Within r2SCAN meta-GGA, the point defect Au_i in IrO2 (iridium oxide) in #136 is found to have a Bader charge on Au of 0.66 e, an atomic magnetic moment of gold of 0 μB, a defect relaxation volume of 14.9 Å^3, a d_min(Au-O) of 2.00 Å and a d_min(Au-Ir) of 2.46 Å.

The reaction SbH* → Sb* + H* (decomposition of an adsorbed fragment; the group's H moves to a surface Ge atom that is bonded to its site) bridging neighbouring atoms of two dimers in one row (Ge and Ge) on otherwise clean Si(001)-2×1, with its top layer of Ge (2.36 nm² cell) was studied in r²SCAN+rVV10 (remark: a state with two lone dangling bonds may have a lower, spin-polarized form), where its zero-point correction to the reaction energy equals 0.03 eV.

The band of the symmetric stretch of H bonded to Ru and Si (mixed with the antisymmetric stretch of H bonded to Ru and Si; 2 modes per cell) at the reacting site after the step SiH3(NiPr2) → SiH3* + NiPr2* on clean Ru(0001) (A_cell = 1.0 nm²) was studied in r²SCAN+rVV10 (remark: not checked against measurements; the product may have lower forms), where its integrated IR absorption intensity per cell, polarised along the surface normal equals 10 km/mol.

the reaction MoO2I2* + Si* → MoO2I* + SiI* on Mo(111) was studied in harmonic transition-state theory on optB88-vdW//rev-vdW-DF2 (remark: the same calculation in rev-vdW-DF2 missed its lab check on barriers; a bond is so stretched that an adsorbate may be little more than its pieces; no saddle, and the path may rise further; a reactant or product has no intact minimum), where its log₁₀(k1/s⁻¹), forward step, per site with θ = 1 for each adsorbed reactant, T = 200 °C equals -1.3, its log₁₀(k1/s⁻¹), forward step, per site with θ = 1 for each adsorbed reactant, T = 300 °C equals 1.0 and its log₁₀(k1/s⁻¹), forward step, per site with θ = 1 for each adsorbed reactant, T = 400 °C equals 2.7.

Within r2SCAN meta-GGA, an added nitrogen atom in amorphous Mo2C (single cell, highest saddle point on the lowest-barrier percolation path, Mo neighbors at 1.87, 1.98 and 2.05 Å) (remark: a learned potential made the glass) is found to have a N Bader charge of -1.26 e, an est. partial vol. of N of 10.2 Å^3 and a largest displacement of any host atom (here C) of 1.51 Å.

a threefold-coordinated Ge atom with one dangling bond and three Ge neighbours, near the interface between HfO2 and Ge(001) (0.6 Å into the Ge from interface 1, the upper (001) face of Ge against HfO2, total charge 0, reaction: Ge• + H2O → Ge-OH + H) was studied in r2SCAN meta-GGA (remark: one path at one site in one model; the released atom ends up bonded, not free; not checked against measurements), where its Ea,fwd equals 0.79 eV, its activation energy for the reverse reaction, Ea,r equals 0.11 eV and its reaction energy equals 0.68 eV.

Within r²SCAN on r²SCAN+rVV10 geometries, a surface O atom (bonded to 2 H and Ta; donating an H bond to Cl; 2.0 Å below the adsorbate-free surface's top heavy atom) beside the adsorbed product of the step O-H* + TaCl5 → O-TaCl4* + HCl on amorphous Ta2O5 with 4.7 OH per nm² (coverage 0.79 per nm²) (remark: one small patch, and a learned potential made the glass; the surface is metastable, as it has a lower form; the product may have lower forms) is found to have an O Bader charge (ground state) of -1.30 e and a QTAIM charge of O in the presence of the core hole, including the hole's charge of -0.96 e.

Within HSE06 hybrid DFT, the germanium interstitial (Ge_i) in the vicinity of the interface between HfO2/SiO2 and Si0.75Ge0.25(001) coherently strained to silicon (1.4 Å into the amorphous SiO2 from interface 4, the lower (001) face of Si0.75Ge0.25 against SiO2, bonded to 3 O at charge +2, bonded to 1 H + 1 O + 2 Si at charge 0) (remark: one site in one model; its depth differs with its charge) is found to have a total spin magnetization in charge state +1 of 1 μB, a nearest-neighbor distance of the Ge atom, to Si, charge state +1 of 2.640 Å, an IAO-based partial atomic charge on Ge at total charge +1 of 0.16 e and a largest local magnetic moment by Hirshfeld analysis, on Ge, charge state +1 of 0.46 μB.

Cu on Si's site in 3C-SiC in F-43m (charge -1, 2 unpaired electrons, no free-carrier scattering, 1e20 defects/cm³) was studied in HSE06 (partly with r²SCAN force constants) + T-matrix and Boltzmann transport (remark: the same calculation in r2SCAN missed its lab check on dopants that give free carriers; the defect's scattering is probably a little low; leaves out scattering by the defect's spin or reorientation; may not be converged in the phonon mesh; rough, as its electronic state depends on the k-points), where its lattice thermal conductivity at 300 K with defect scattering from force-constant changes only equals 155 W/mK.

Within HSE06 on r²SCAN geometries, an O atom (bonded to 1 Ga and 3 Zn; 3.00 Å from the defect) at an O vacancy holding one H (charge -1; as H on metal; the missing O was bonded to 2 In and 1 Zn; nearest metals In at 1.8 Å, In at 1.9 Å, Zn at 2.2 Å, Ga at 3.3 Å and Zn at 3.5 Å) in amorphous InGaZnO4 (cooled at 3 K/ps) (remark: such values missed their lab check; a learned potential made the glass; it may ionize in a larger cell; metals trap two of the electrons, and in HSE06 such forms are almost never as stable as charge +1) is found to have a ¹⁷O quadrupolar coupling constant C_Q of -3.22 MHz.

An ordered monolayer of the carboxylic acid C5H10O2 (R-COOH → RCOO* + ½ H2, R = butyl) on clean Ti(0001) (molecular coverage 4.49 nm⁻², 1 per periodic cell) was studied in r²SCAN+rVV10 on rev-vdW-DF2 geometries (remark: not checked against measurements; r2SCAN+rVV10's magnetism here may be an artefact), where its bare-surface work function Φ0 equals 4.62 eV.

The point defect Ga_Ti in TaTiN2 in #141 (ordered alloy) was studied in r2SCAN meta-GGA (remark: not checked against measurements), where its Ga impurity formation energy, referenced to bulk Ga and bulk Ti equals 3.98 eV.

Within RPBE ΔSCF on r²SCAN+rVV10 geometries, a Cl atom (bonded to Nb) of intact adsorbed NbCl5 on bare Rh(111) (coverage 1.01 per nm²) (remark: not checked against measurements; at best metastable, as a reacted form is lower; a charge-transfer final state, so the main line may lie higher) is found to have a ΔEB(Cl 2p3/2) + Φ(adsorbate-free surface), relative to the average over 5 Cl bonded to Nb in gaseous NbCl5 of -3.20 eV.

S on Ge's site next to interstitial F in diamond-cubic Ge in Fd-3m (in its lowest form at each charge) was studied in HSE06 hybrid DFT (remark: a charge isn't stable at this strain), where its change in charged-state formation energy at EF = VBM, q = -1, hydrostatic ΔV/V = +1.5% equals -83 meV and its strain-induced shift in formation energy for the lowest-energy defect orientation, uniaxial stress along [110], +1% strain, q = -1, EF = E_VBM equals -114 meV.

Within HSE06 at r²SCAN's lattice, the Al_Ga-Be_i complex in wurtzite gallium nitride in #186 (charge +2, Cs symmetry, local vibrational mode: the 2nd highest of 10 found about its light atoms) (remark: further local modes may be missing) is found to have a harmonic wavenumber of 842 cm-1.

Within ωB97X-D3(BJ), the gas-phase oxidative addition of H2S to the acetylacetonate complex Rh(C2H4)(acac), yielding RhH(C2H4)(acac)(SH) (acac: acetylacetonate) is found to have a q_Hirshfeld(Rh) in the first reactant of 0.33 e, a R_S–H (reacting bond in reactant 2) of 1.34 Å, a Mayer bond index for the S-H bond that reacts in the second reactant of 0.99 and a q(S) (Hirshfeld, second reactant) of -0.13 e.

A surface O atom (bonded to 2 Ti, and to Ga of the adsorbate; level with the adsorbate-free surface's top heavy atom) beside intact adsorbed GaMe3 on clean anatase-TiO2(101) slab (coverage 0.86 × 10¹⁴ cm⁻²) was studied in r²SCAN on r²SCAN+rVV10 geometries, where its O Bader charge (ground state) equals -1.13 e and its QTAIM charge of O in the presence of the core hole, including the hole's charge equals -0.74 e.

Within HSE06 on r²SCAN+rVV10 geometries, a free-standing (001) film of 6 cation layers cut from polar orthorhombic (Pca21) ZrO2 (polar axis c, with 1 × (O²⁻ added on the positive face and O²⁻ taken off on the negative face) per 27 Å² cell, faces named by its polarization as cut) (remark: not checked against measurements; the film left that phase as it relaxed, and what it became depends on the search; rough, as the bare film leaves this phase) is found to have a ΔE per added surface charge pair vs. the bare slab (ΔE < 0 is favorable) of 0.000 eV.

Within r2SCAN meta-GGA, an O atom (of a hydroxyl; neighbours Zn at 2.01 Å (which has 4 O), In at 2.17 Å (5 O); H at 0.968 Å; 0.97 Å from the defect) at interstitial H (charge +1; as a hydroxyl; nearest metals Zn at 2.4 Å, In at 2.7 Å, In at 2.8 Å, In at 3.0 Å and In at 3.5 Å) in amorphous InZnO_x (In/Zn = 5/1) (remark: such values missed their lab check; a learned potential made the glass) is found to have a ¹⁷O quadrupolar coupling constant C_Q of -5.79 MHz and a η (EFG) of 0.49.

Within HISS, the point defect Cd_C in cubic diamond (carbon) (overall spin moment 1 μB when the defect charge is -1, 0 μB when it is -2) is found to have a configuration coordinate displacement ΔQ for the -1/-2 transition of 0.51 amu^½ Å and a largest single-atom relaxation between charge states -1 and -2 of 0.03 Å.

Within r2SCAN meta-GGA, an O atom (bonded to 1 Ga and 3 Zn; to 1 Ga and 2 Zn without the defect; 3.98 Å from the defect) at interstitial H (charge +1; as a hydroxyl; nearest metals Zn at 2.3 Å, Zn at 2.4 Å, Zn at 2.5 Å, Zn at 2.6 Å and In at 2.8 Å) in amorphous oxide with a metal composition of In:Ga:Zn = 1:3:6 (remark: not checked against measurements; a learned potential made the glass; includes a lasting rearrangement of the glass; without the cell's charged background, about 0.2 eV higher per unit of positive charge; with the core hole its sign may differ) is found to have an initial-state ΔBE(O 1s) vs. the O mean in the defect-free film of 0.78 eV and a defect-induced initial-state shift in the O 1s binding energy of the same atom of 0.89 eV.

Within r2SCAN meta-GGA, an O atom (bonded to 3 Ga and 1 Zn; to 2 Ga and 1 Zn without the defect; 3.88 Å from the defect) at interstitial H (charge -1; as a hydroxyl; nearest metals Ga at 2.5 Å, Ga at 2.7 Å, Ga at 3.1 Å, Ga at 3.3 Å and Ga at 3.3 Å) in amorphous GaZnO_x (Ga/Zn = 2/1) (remark: such values missed their lab check; a learned potential made the glass; metals trap two of the electrons; includes a lasting rearrangement of the glass; the sign means little, as η is near 1) is found to have a ¹⁷O quadrupolar coupling constant C_Q of 3.09 MHz and a η (EFG) of 0.98.

Within optB88-vdW//rev-vdW-DF2, Si3H8* + I* → SiH3SiH2SiH2* + HI* at the Si-terminated (10-12) facet of TaSi2 with 6.5 I per nm² already preadsorbed (lateral cell area: 1.53 nm²) (remark: the same calculation in rev-vdW-DF2 missed its lab check on clean surfaces' barriers; the barrier may be too high, as the path starts above the reactants' lowest state; the surface itself rearranges; the layer rearranges into a higher form than its reference, and a lower one may exist; the search may have missed a lower arrangement of the layer; a lower path, on which other bonds change too, may exist; it binds differently on the clean surface; the clean surface's value is doubtful) is found to have a change in transition-state energy from the clean surface, with both energies relative to the gas of 3.18 eV.

An O atom (bonded to 2 In and 2 Ga at 1.92 to 2.29 Å) in amorphous InGaO_x (In/Ga = 1/2) (sample 7, generated by quenching, no defect introduced) was studied in LAK on r²SCAN geometries (remark: such values missed their lab check; a learned potential made the glass), where its ¹⁷O quadrupolar coupling constant C_Q equals 1.39 MHz.

Within r²SCAN+rVV10, the etch step *Ga + *OH + HF(g) + NH3(g) → *Ga-F + H2O(g) + NH3(g) (HF turning OH into H2O, with NH3 as the proton's relay) on GaAs(110) whose top Ga and As atoms carry one OH and one H respectively (A = 1.35 nm² per surface cell) (remark: the surface is metastable, as it has a lower form) is found to have a Bader charge of the reacting Ga at the TS of 1.21 e, a Bader charge of the reacting O at the TS of -1.26 e, a Bader charge of the reacting F at the TS of -0.80 e and a Bader charge of the reacting N at the TS of -1.16 e.

Within RPBE//rev-vdW-DF2, the reaction HfCpCl2* → HfCl2* + (Cp)* on Si-terminated HfSi(210) (axes b < c < a) (remark: DFT didn't follow the whole path) is found to have a reaction barrier measured from the adsorbed reactant of 1.54 eV.

A Ge atom (bonded to 2 Si at 2.40 Å and 1 Ge at 2.58 Å; 2.1 Å from the defect's centre; 2.1 Å into the Si0.5Ge0.5 from the interface) at a Ge vacancy (charge 0; 0.7 Å into the Si0.5Ge0.5 from the interface) in a stack of Si0.5Ge0.5 biaxially strained to match the underlying Si(001) substrate was studied in HSE06 ΔSCF (remark: atoms' shifts narrowly missed their lab check; one small model of the interface; includes a wider rearrangement of the stack; atoms move off their sites), where its Ge 2p CLS vs. the mean BE in the defect-free Si0.5Ge0.5 interior equals -0.05 eV.

Hf diffusion along the Cu(111)/Si-terminated 3C-SiC(111) coincidence interface (13:9 surface unit cells, twist angle 13.9°, in-plane strain in SiC of -1.4% and -1.4%) was studied in r2SCAN meta-GGA (remark: this method missed its lab check; an idealized interface), where its energy of the segregated solute minus that at its most stable site in bulk Cu equals -0.94 eV.

O_i defect in amorphous In-Ga-Zn oxide, cation ratio In:Ga:Zn = 2:1:1 (site where the defect resides as a peroxide in charge state 0, first O coordinated by In (2.25, 2.34 Å), second O by In (2.23, 2.29, 2.30 Å), Fermi level at the conduction band minimum, relative to ½O2) was studied in HSE06 (relaxed in HSE06) (remark: a learned potential made the glass; not checked against measurements, and a related check on crystals missed; one site in one model; includes a lasting rearrangement of the glass), where its E_f (q = -2) equals -0.86 eV.

the oxidation of the silicon–hydrogen bond of SiH3-H with H2SO5 in aqueous medium (microsolvated by 3 additional waters, 1 M etchant with its components preassociated, oxidation in a single step) was studied in PBE0-D3(BJ)/SMD//B3LYP-D4 (remark: this method missed its lab check; B3LYP-D4 and ωB97M-V disagree, so the saddle may be misplaced), where its Gibbs free energy barrier at 25 °C (largest rise from the reactants or any preceding minimum) equals 122.3 kJ/mol and its log10 k (Eyring, per bond, k in s⁻¹, 25 °C, 1 M preassociated etchant) equals -8.6.

An O atom (bonded to 2 In and 1 Ga at 1.87 to 2.13 Å) in amorphous oxide with a metal composition of In:Ga:Zn = 3:1:1 (sample 7, generated by quenching, no defect introduced) was studied in LAK on r²SCAN geometries (remark: such values missed their lab check; a learned potential made the glass), where its ¹⁷O quadrupolar coupling constant C_Q equals 3.64 MHz.

Within PBEsol on HSE06 geometries, an N vacancy (charge +3; 1.2 Å into the amorphous Si3N4 from the interface at the metal face (0001) of Al0.25Ga0.75N; nearest its centre are Si at 2.1 Å, Ga at 2.3 Å and N at 2.5 Å) in a stack of Si3N4 on the polar faces of Al0.25Ga0.75N (remark: atoms' shifts narrowly missed their lab check; one small model of the interface) is found to have an initial-state ΔBE(N 1s) due to the defect (single atom, higher ΔBE of 2 site types 2.9 Å from defect center) of 1.46 eV, a defect-induced initial-state N 1s CLS of a single atom at 3.0 Å from the centre of the defect of 1.22 eV, a defect-induced N 1s core-level binding energy shift (initial-state approximation, mean of 2 atoms at 3.1 Å from the defect centre) of 1.28 eV, a change in N 1s binding energy on introducing the defect (initial-state model, single atom, lower in value of 2 kinds of site 3.2 Å from the defect centre) of 1.14 eV, an initial-state ΔBE(N 1s) due to the defect (single atom, higher ΔBE of 2 site types 3.2 Å from defect center) of 1.28 eV and a change in Si 2p binding energy on introducing the defect (initial-state model, single atom, lower in value of 2 kinds of site 3.3 Å from the defect centre) of 1.34 eV.